Computed values

[r2SCAN] Rh4AgGa5 (P4/mmm): worst-axis ρ_0λ = 19.8 ×10⁻¹⁶ Ω m²
[r2SCAN] Sc5Zn (C2/m): worst-axis ρ_0λ = 60.8 ×10⁻¹⁶ Ω m²
[r2SCAN] LaYSc2 (Amm2): worst-axis ρ_0λ = 46.1 ×10⁻¹⁶ Ω m²
[r2SCAN] Co3NiPt4 (I4/mmm): worst-axis ρ_0λ = 11.0 ×10⁻¹⁶ Ω m², spin polarization of the current = 45 %
[r2SCAN] Pd12CuBi3 (P4/mmm): worst-axis ρ_0λ = 42.3 ×10⁻¹⁶ Ω m²
[r2SCAN] Sc3IrZn2 (Cmmm): worst-axis ρ_0λ = 18.8 ×10⁻¹⁶ Ω m²
[r2SCAN] Y3CrGa3Ge2 (P-62m): worst-axis ρ_0λ = 43.1 ×10⁻¹⁶ Ω m²
[r2SCAN] SrAuGe3 (I4mm): worst-axis ρ_0λ = 59.9 ×10⁻¹⁶ Ω m²
[r2SCAN] Pt2CuZn6 (C2/m): worst-axis ρ_0λ = 13.3 ×10⁻¹⁶ Ω m²
[r²SCAN+rVV10] RbTlSb (C2/m): worst-axis ρ_0λ = 212 ×10⁻¹⁶ Ω m²
[r2SCAN] SrAg2Sn2 (P4/nmm): worst-axis ρ_0λ = 21.1 ×10⁻¹⁶ Ω m²
[r2SCAN] Co2Ni7Pt2 (C2/m): worst-axis ρ_0λ = 9.35 ×10⁻¹⁶ Ω m², spin polarization of the current = 49 %
[r2SCAN] Nb2NiGe (P21/m): worst-axis ρ_0λ = 20.6 ×10⁻¹⁶ Ω m², spin polarization of the current = 14 %
[r2SCAN] Ni5Rh4Zn (C2/m): worst-axis ρ_0λ = 13.0 ×10⁻¹⁶ Ω m², spin polarization of the current = 48 %
[r2SCAN] La2Mg4NiIr (Amm2): worst-axis ρ_0λ = 37.1 ×10⁻¹⁶ Ω m²
[r2SCAN] Cr2Ni9As (P-1): worst-axis ρ_0λ = 17.2 ×10⁻¹⁶ Ω m²
[r2SCAN] Y2Rh5B2Sb (P4/mbm): worst-axis ρ_0λ = 58.8 ×10⁻¹⁶ Ω m²
[r2SCAN] Ca2Co(CN)2 (Ibam): worst-axis ρ_0λ = 178 ×10⁻¹⁶ Ω m², spin polarization of the current = 28 %
[r2SCAN] TiV6W5 (Immm): worst-axis ρ_0λ = 8.23 ×10⁻¹⁶ Ω m², spin polarization of the current = 2 %
[r2SCAN] MoCrB2 (I-4m2): worst-axis ρ_0λ = 33.3 ×10⁻¹⁶ Ω m²
[r²SCAN+rVV10] PdPt3In2Te6 (P-3m1): worst-axis ρ_0λ = 40.3 ×10⁻¹⁶ Ω m²
[r2SCAN] Ba3ZnIn4 (Pmmn): worst-axis ρ_0λ = 109 ×10⁻¹⁶ Ω m²
[r2SCAN] NaRa3PdO6 (R-3c): worst-axis ρ_0λ = 80.9 ×10⁻¹⁶ Ω m², spin polarization of the current = -100 %
[r²SCAN+rVV10] Ba3Bi2Sb4 (C2/m): worst-axis ρ_0λ = 190 ×10⁻¹⁶ Ω m²